At the B3LYP-D4/C-PCM level, the second transition state in the aqueous oxidation of the Ge-Ge bond of Ge(GeH3)F2-GeH3 (a cluster model of germanium) by HO2⁻ (3 further explicit waters, etchant at 1 mol/L, multistep oxidation; at this point: Ge-O forms, Ge-Ge breaks, O-O breaks and H transfer) shows a Ge(central)–Ge(leaving) bond length of 2.605 Å and an imaginary-mode frequency νi (magnitude) of 503 cm-1.